DFT results

Ca2Rh5AlP2 in P4/mbm by r²SCAN => real part of the dielectric constant at a wavelength of 633 nm 1.2, imaginary relative permittivity (2nk) at 633 nm 17
PdCu4Zn15 in P4/mmm, tetragonal by r²SCAN => real part of the dielectric constant at a wavelength of 633 nm -20, imaginary relative permittivity (2nk) at 633 nm 21
La3Zn2In in Cmmm, orthorhombic by r²SCAN => real part of the dielectric constant at a wavelength of 633 nm -4.6, imaginary relative permittivity (2nk) at 633 nm 22
CaIrZnIn in C2/m, monoclinic by r²SCAN => real part of the dielectric constant at a wavelength of 633 nm -5.4, imaginary relative permittivity (2nk) at 633 nm 19